Simulation summary

Within HSE, Hg3(SeO4)(TeO3)2 (P21) is found to have a computed lowest direct bandgap of 3.65 eV, a computed E<sub>g</sub> (with SOC) of 3.61 eV and a computed lowest direct bandgap including spin-orbit interaction of 3.63 eV.

Within HSE, Ba3B2Se6 (C2/m) is found to have a computed lowest direct bandgap of 2.66 eV and a computed E<sub>g</sub> (with SOC) of 2.54 eV.

Ruddlesden-Popper Sr<sub>3</sub>Fe<sub>2</sub>O<sub>6</sub> was studied in HSE, where its computed lowest direct bandgap equals 3.56 eV.

KCdMnCl<sub>5</sub> (C2/c, #15) was studied in HSE, where its computed lowest direct bandgap equals 4.59 eV.

KFe2Cl6 (P-1) was studied in HSE, where its computed lowest direct bandgap equals 1.78 eV.

monoclinic Na<sub>2</sub>Co<sub>2</sub>TeO<sub>6</sub> was studied in HSE, where its computed lowest direct bandgap equals 3.00 eV and its computed E<sub>g</sub> (with SOC) equals 3.00 eV.

Within HSE, RbW<sub>2</sub>MoO<sub>8</sub> (P-3m1, #164) is found to have a computed lowest direct bandgap of 2.93 eV.

Cs<sub>3</sub>WH<sub>7</sub> (Fmm2, #42) was studied in HSE, where its computed lowest direct bandgap equals 2.61 eV.

Within HSE, CsErZnTe<sub>3</sub> (Cmcm, #63) (remark: 4f levels left out) is found to have a computed lowest direct bandgap of 2.10 eV, a computed E<sub>g</sub> (with SOC) of 1.85 eV and a computed lowest direct bandgap including spin-orbit interaction of 1.87 eV. In experiments on it, the band gap is 2.12 eV (approximate value) and the band gap is 2.12 eV (orthorhombic, approximate).

Within HSE, NaBBr3 (P21/c) is found to have a computed lowest direct bandgap of 5.79 eV and a computed E<sub>g</sub> (with SOC) of 5.56 eV.

Within r2SCAN+U, YbCrF<sub>6</sub> (R-3, #148) is found to have a computed lowest direct bandgap of 0.81 eV.

Within HSE, AgInMoO<sub>5</sub> (C2/c, #15) is found to have a computed lowest direct bandgap of 3.17 eV and a computed E<sub>g</sub> (with SOC) of 3.01 eV.

CdPa<sub>2</sub>NpO<sub>8</sub> (I-4m2, #119) was studied in HSE, where its computed lowest direct bandgap equals 3.34 eV.

Within HSE, PuI2F (R3m) is found to have a computed lowest direct bandgap of 2.62 eV.

Na<sub>2</sub>CdOsO<sub>6</sub> (P2<sub>1</sub>/c, #14) was studied in r²SCAN, where its computed lowest direct bandgap equals 1.43 eV and its computed E<sub>g</sub> (with SOC) equals 1.29 eV.

NiMnSc<sub>2</sub>O<sub>6</sub> (P2<sub>1</sub>/c, #14) was studied in HSE, where its computed lowest direct bandgap equals 3.38 eV.